Computed values

Calculations on the (010) facet of Nd2Li2Ge3 [Cmcm] (Nd-terminated, with 2 Ge beneath) with DFT (r2SCAN) yield a work function Φ of 2.35 eV.
With DFT (r2SCAN), we obtain for the (111) surface of GdB12 [Fm-3m] (ending in 6 B over 3 B) a work function Φ of 6.20 eV.
With DFT (r2SCAN), we obtain for the (01-12) facet of Ti5Sc3N8 [R-3m] (Sc2Ti2N4-terminated, with ScTi3N4 beneath) a work function Φ of 2.34 eV.
With DFT (r2SCAN), we obtain for the (111) facet of beta-brass (ZnCu) (Cu-terminated, with Zn beneath) a work function Φ of 4.38 eV.